{"formula": "Si3C2Ge", "sg": "I-4m2, No. 119", "case": "(100) slab, film 8.1 angstroms in thickness", "xc": "PBE", "average DOS within approximately ±0.2 eV of the Fermi level [states/eV per atom]": 0.183}
{"formula": "gamma-TiCu", "sg": "P4/nmm, No. 129", "case": "(101) slab, film 16.6 angstroms in thickness", "xc": "PBE", "average DOS within approximately ±0.2 eV of the Fermi level [states/eV per atom]": 0.808}
{"formula": "Zn", "case": "(0001) surface slab, around 7 angstroms thick, outermost zinc swapped out for silver", "xc": "PBEsol+SOC", "average DOS within approximately ±0.2 eV of the Fermi level [states/eV per atom]": 0.306}
{"formula": "Li-Y-Ga compound LiYGa4", "sg": "P-6m2, No. 187", "case": "(11-20) slab, film 4.4 angstroms in thickness", "xc": "PBE", "average DOS within approximately ±0.2 eV of the Fermi level [states/eV per atom]": 0.694}